Computed values

According to rev-vdW-DF2//r²SCAN+rVV10, WCl5 on Si(100)-(2×1) with each dimer atom capped by a single H (intact molecule, surface coverage 0.85 nm^-2) (remark: not checked against measurements) has an adsorption energy E_ads (negative = exothermic) of -0.74 eV.
According to HSE06-D3//r²SCAN+rVV10, AlMe2(OiPr) adsorbed on α-cristobalite SiO2(101) with 2.4 OSiMe3 and 2.4 OH per nm² (intact molecule, surface coverage 0.61 nm^-2) (remark: not checked against measurements; distant slab atoms move, so it may depend on the cell's size; one of several forms of this termination; counts from the monomer, though the vapour can be largely dimers) has an adsorption energy E_ads (negative = exothermic) of -1.12 eV.
According to rev-vdW-DF2, Al(Me-amd)(CH3)2 adsorbed on Al-terminated θ-CuAl2(001) (Me-amd: N,N'-dimethylacetamidinate) (remark: this method missed its lab check; some starts fell apart, so it may be short-lived) has an E_ads (negative if bound) of -1.77 eV and a formation energy relative to Al(s), CH4(g), NH3(g) and H2(g) of 2.82 eV.
According to RPBE//rev-vdW-DF2, CO on Ru(0001) in the presence of 5.9 nm⁻² of preadsorbed CO (1.02 nm² of surface per periodic cell) (remark: the same calculation in rev-vdW-DF2 missed its lab check on clean surfaces) has an E_ads (negative if bound) of -1.38 eV and an adsorption energy relative to that on the clean surface (positive = destabilized) of 0.26 eV.
At the ωB97M-V//r²SCAN+rVV10 level, Mo(C6H6)2/hydroxylated α-Al2O3(0001), bridging OH density 15.3 nm⁻² (intact molecule, surface coverage 0.73 nm^-2) (remark: not checked against measurements) shows an adsorption energy E_ads (negative = exothermic) of -0.94 eV.
According to vdW-DF2, Hf(OtBu)4 adsorbed on TiN(111), with a full layer of O in the places of the next N (intact molecule, surface coverage 0.68 nm^-2) (remark: not checked against measurements; an idealized termination; a bond of the surface opens) has an adsorption energy E_ads (negative = exothermic) of -1.88 eV.
According to rev-vdW-DF2, H2Se on clean W(110) (intact molecule, surface coverage 0.88 nm^-2) (remark: the same calculation in r2SCAN+rVV10 missed its lab check; at best metastable, as a reacted form is lower in r2SCAN+rVV10) has an adsorption energy E_ads (negative = exothermic) of -1.04 eV.
According to r²SCAN+rVV10//rev-vdW-DF2, Al(EtCp) adsorbed on Al/Ni-terminated NiAl(110) (remark: the same calculation in rev-vdW-DF2 missed its lab check) has an E_ads (negative if bound) of -3.07 eV and a formation energy with Al(s), CH4(g) and H2(g) as reference states of 5.98 eV.
According to RPBE//rev-vdW-DF2, CF2O adsorbed on Mo(110) (remark: the same calculation in rev-vdW-DF2 missed its lab check; some starts fell apart, so it may be short-lived) has an E_ads (negative if bound) of -0.50 eV and a formation energy relative to H2O(g), CH4(g), HF(g) and H2(g) of 2.49 eV.
At the RPA+rSE@PBEsol//r²SCAN+rVV10 level, AlMe3 adsorbed on fluorinated β-Ga2O3(010), with 2.9 terminal F and 8.7 bridging F per nm² (intact molecule, surface coverage 0.73 nm^-2) (remark: not checked against measurements; partly dissociated, with a bond stretched by over 18%; counts from the monomer, though the vapour can be largely dimers; the surface is metastable, as it has a lower form; at best metastable, as a reacted form is lower in r2SCAN+rVV10) shows an adsorption energy E_ads (negative = exothermic) of -1.92 eV.
At the HSE06-D3//r²SCAN+rVV10 level, SiMe3Cl adsorbed on a free monolayer of MoS2, with one top S in 16 missing (coverage 0.72 per nm², intact) (remark: not checked against measurements) shows an adsorption energy E_ads (negative = exothermic) of -0.65 eV.
At the r²SCAN+rVV10//rev-vdW-DF2 level, Al(Me-amd)I2 adsorbed on Al/Ir-terminated IrAl(110) (Me-amd: N,N'-dimethylacetamidinate) (remark: the same calculation in rev-vdW-DF2 missed its lab check; an adsorbate has partly split; some starts fell apart, so it may be short-lived) shows an E_ads (negative if bound) of -2.92 eV and a formation energy with Al(s), CH4(g), NH3(g), HI(g) and H2(g) as reference species of -1.30 eV.
At the r²SCAN+rVV10//rev-vdW-DF2 level, Al(C2H5)2Cl adsorbed on Al-terminated Al3Ti(110) (remark: the same calculation in rev-vdW-DF2 missed its lab check; some starts fell apart, so it may be short-lived) shows an E_ads (negative if bound) of -1.33 eV and a formation energy relative to Al(s), CH4(g), HCl(g) and H2(g) of 0.68 eV.
According to optB88-vdW//rev-vdW-DF2, SiH4 adsorbed on F-precovered Ir(111) with 13.6 F atoms per nm² (1.03 nm² of surface per periodic cell) (remark: the same calculation in rev-vdW-DF2 missed its lab check on clean surfaces; an adsorbed state may be short-lived; it may split as it lands) has an E_ads (negative if bound) of -1.49 eV.
At the rev-vdW-DF2 level, RuO4/RuAl(100) (Al termination, C2H5 precoverage 4.7 nm⁻²) (1.07 nm² of surface per periodic cell) (remark: this method missed its lab check on clean surfaces; the layer rearranges into a higher form than its reference, and a lower one may exist) shows an E_ads (negative if bound) of -6.21 eV.
At the rev-vdW-DF2//r²SCAN+rVV10 level, MeOH adsorbed on β-Si3N4(0001) with 6.0 F and 6.0 NH per nm² (coverage 0.67 per nm², intact) (remark: not checked against measurements) shows an adsorption energy E_ads (negative = exothermic) of -0.46 eV.